Calculated properties

Task: estimate the GGA-PBEsol result for SrMgAu2Si2 (P-3m1) (on the lattice of SrMgCu2Si2).
Answer: lowest optical phonon at the zone centre (negative if imaginary) 74.14 cm⁻¹

Q: What does MACE-MPA-0 (machine-learned potential) give for the Rh-Ir-Mg compound RhIr2Mg3 (P4/mmm) (cell parameters taken from RhNi2Mg3) (remark: without LO-TO splitting)?
A: The top optical phonon is 333 cm-1.

Q: What does optPBE-vdW give for ordered W0.5Mo0.5Pt (Pmmm)?
A: The lowest optical phonon at the zone centre (negative if imaginary) is 91.71 cm⁻¹.

Q: What does DFT-LDA give for CaYIr4 (F-43m)?
A: The volume is 17.1 Å³/atom.

Q: What does PET-OMat-S (machine-learned potential) give for Y2CoPtC (P4/mmm)?
A: The volume is 17.7 Å³/atom.

Task: estimate the GGA-PBEsol result for strontium palladium chloride (SrPdCl6) (R-3).
Answer: elastic constant C33 44.94 GPa, elastic constant C44 13.17 GPa, Poisson's ratio (Hill average) 0.345, longitudinal speed of sound in a polycrystal 3.349 km/s, transverse speed of sound in a polycrystal 1.628 km/s and elastic Debye temperature 186.4 K

Task: estimate the r²SCAN result for LaLu2Cu (P4mm).
Answer: density of states within about 0.4 eV of the Fermi level 1.233 states/eV per atom

Q: What does GGA-PBEsol give for silver tin gallium fluoride (AgSnGaF6) (P312) (-3% biaxial (11-20) strain at constant perpendicular cell length)?
A: The lowest optical phonon at the zone centre (negative if imaginary) is -69.68 cm⁻¹, the mean electronic relative permittivity is 3.285 and the long-wavelength refractive index (mean over directions) is 1.812.

Q: What does GGA-PBEsol give for Al2MoVN4 (P3m1) (remark: doubtful: the cell is unstable against strain in DFT)?
A: The elastic constant C11 is 464.6 GPa, the elastic constant C12 is 233.9 GPa, the elastic constant C13 is 109.9 GPa, the elastic constant C33 is 774.5 GPa and the elastic constant C44 is -1085 GPa.

Q: What does PET-MAD-S 1.6 (machine-learned potential) give for φ-AgIn2 (I4/mcm) (under biaxial strain of -1% in the (001) plane) (remark: without LO-TO splitting)?
A: The top optical phonon is 163 cm-1.

Task: estimate the HISS result for zirconium vanadium carbide (Zr4V2C3) (P31m).
Answer: density of states within about 0.2 eV of the Fermi level 0.734 states/eV per atom

Task: estimate the HSE06+D3(BJ) result for ScSb3SeTe5 (R3m).
Answer: mean electron mass 0.19 m_e